Formula & Symmetry & Case & Theory & Remark & Result \\
\hline
initially bare Cu(111), after adsorbing 6.1 Cl per nm² & - & removal of one surface atom as CuCl2(g), 0.66 nm² cell & rev-vdW-DF2//r²SCAN+rVV10 & not checked against measurements; an upper bound & E_rem, lowest value among the sites found, any ligands sourced from the surface 4.35 eV \\
the reaction MoO2Br2(g) + 2 NH3(g) → Mo(s) + N2(g) + 2 HBr(g) + 2 H2O(g) & - & - & r²SCAN+rVV10//rev-vdW-DF2 & this method missed its lab check, putting depositions too far uphill & ΔE_el for the reaction 2.45 eV; ΔG at 200 °C with each gas at 1 bar 0.94 eV; ΔG at 300 °C with each gas at 1 bar 0.67 eV; ΔG at 400 °C with each gas at 1 bar 0.41 eV \\
molybdenum silicide Mo3Si & Pm-3n & N interstitial & RPBE & not checked against measurements & ΔE_f relative to the most stable N site (Mo-rich limit set by E_f = 0 for a native defect) 0.10 eV; ΔE_f relative to the most stable N site (Si-rich limit set by E_f = 0 for a native defect) 0.12 eV; E_f − E_f,min for N sites at mid-range chemical potentials 0.00 eV \\
dried amorphous SiO2, with strained, exposed Si and 1.4 free OH per nm² & - & surface O atom (bonded to Si, and to Al of the adsorbate; 1.0 Å below the adsorbate-free surface's top heavy atom) beside reacted AlMe3 (split into C2H6Al (on O) and CH3 (on Si)), coverage 0.69 per nm² & PBEsol ΔSCF on r²SCAN+rVV10 geometries & its lab check passed, but had no case like this; one small patch, and a learned potential made the glass; the surface is metastable, as it has a lower form; other products may be lower & O 1s XPS peak position on a binding-energy scale zeroed at the adsorbate-free surface's vacuum level and calibrated with one measured line 536.62 eV; O 1s BE shift from the substrate signal -1.56 eV \\
CCCO* dissociation into C2* and CO* on Ru(10-15) & - & - & harmonic transition-state theory on RPBE//rev-vdW-DF2 & - & log10 k_fwd (s⁻¹) at 200 °C 10.7; log10 k_fwd (s⁻¹) at 300 °C 11.2; log10 k_fwd (s⁻¹) at 400 °C 11.5; log10(k_rev/s⁻¹) at 300 °C, per site at unit coverages 5.6 \\
amorphous multicomponent oxide with In, Ga and Zn cations in a mole ratio of 10:1:1 & - & In atom (bonded to 4 O; to 5 O without the defect; 2.54 Å from the defect) at an O vacancy (charge +2; the missing O was bonded to 4 In; nearest metals In at 2.1 Å, In at 2.4 Å, In at 2.6 Å, In at 2.6 Å and Zn at 3.4 Å) & LAK on r²SCAN geometries & such values missed their lab check, which had only other elements; a learned potential made the glass & quadrupole coupling constant C_Q of ¹¹⁵In -275 MHz \\
second transition state (TS2) in the mechanism by which NH3 cleaves the Si–O bond of Si(OH)F2-OSiH3 (a cluster representing SiO2) in water & - & 3 further explicit waters, etchant at 1 mol/L, associative path; at this point: Si-O forms & ωB97M-V/SMD//B3LYP-D4 & - & Si-O WBO (bond to leaving group) 0.65; charge of the central Si in Knizia's intrinsic atomic orbital scheme 1.94 e; intrinsic atomic orbital (IAO) charge of the departing oxygen -0.99 e; WBI of the forming Si–O bond 0.08 \\
Y/W co-substituted Pca2₁ Hf0.5Zr0.5O2 (Y on 12.5% of cation sites, W on 6.25% of cation sites) & - & zero stress, single Hf13Zr13Y4W2O64 SQS, single domain, axis 1 ∥ long axis, axis 3 ∥ P (fluorite reference) & LDA & not checked against measurements & piezoelectric stress constant e33 -1.82 C/m2; piezoelectric stress constant e31 -1.55 C/m2; piezoelectric stress constant e32 -1.61 C/m2; piezoelectric stress constant e15 -0.19 C/m2; piezoelectric stress constant e24 0.74 C/m2 \\
vacuum-separated ZrO2 (001) slab containing 6 cation planes and constructed from the non-centrosymmetric orthorhombic structure (space group Pca2_1) & - & c as the polar axis, O exchanged for F on the negative surface and F⁻ adsorbed on the positive surface, 1 of each per 1×2 cell of area 53 Å² & r²SCAN+rVV10 & not checked against measurements & fraction of the bulk polar displacement present at the slab centre, along the bulk polar direction 54 %; magnitude of the in-plane cation off-centering relative to the anions at the slab center 0.054 angstrom; out-of-plane cation displacement relative to the anions at the slab centre (towards the positive face) 0.156 angstrom \\
InCl3 on fluorinated α-Al2O3(0001) with 15.3 bridging F/nm² & - & adsorbed without dissociation, 0.73/nm² & r²SCAN+rVV10 & - & net atoms-in-molecules (Bader) charge on the adsorbate 0.04 e; VL shift upon adsorption 0.28 eV \\
N vacancy at the 180° domain wall on (21-30) in wurtzite AlN & - & defect of charge +1, one per 82 Å² of domain wall, +2% biaxial strain at right angles to the polar axis, IDB* advancing by moving its pre-existing kinks (one every 2½ cells) & HSE06 on r²SCAN+rVV10 geometries & not checked against measurements; uncorrected for its images' field, which can attract the wall & E_bind (defect–wall, positive when attractive) 0.178 eV; absolute energy difference between the two domains 0.000 eV \\
elementary step Ru(C6H6)* → Ru* + C6H6* on the Al-terminated RuAl(100) slab & - & - & optB88-vdW//rev-vdW-DF2 & the same calculation in rev-vdW-DF2 missed its lab check; only an estimate, as no saddle converged & activation energy from the adsorbed reactant 1.93 eV \\
*AlBrCl → *AlCl + *Br on the Al/Sc-terminated Al3Sc(111) facet & - & - & rev-vdW-DF2 & this method puts whole depositions too far uphill & reaction energy with each species adsorbed separately -0.15 eV \\
F + Pb system (two neutral atoms in free space) & - & head-on approach along the lowest potential curve found, at the stated c.m. energy & scalar-relativistic PBE0 & not checked against measurements & r_min(E = 300 eV) 0.744 angstrom; r_min(E = 1000 eV) 0.524 angstrom; r_min(E = 3000 eV) 0.3551 angstrom \\
SiGe:Bi (F-43m, N_Bi = 8.7×10²⁰ cm⁻³, 3.7% of Si sites) & - & atomically ordered alloy, neutral dopants on a regular lattice, r2SCAN cell of the dopant-free crystal, SOC off & r²SCAN & not checked against measurements & free electrons per dopant 1 \\
Al0.67Sc0.33N in the flat-layer P6_3/mmc-type hexagonal structure (planarity imposed), cation sites 12.5% occupied by Ge and 4.17% vacant for charge neutrality & - & zero external stress, random alloy modelled by one Al24Sc16Ge6N48 SQS & r²SCAN & the same calculation in HSE06 missed its lab check & calculated band gap (counting any defect levels) 2.26 eV \\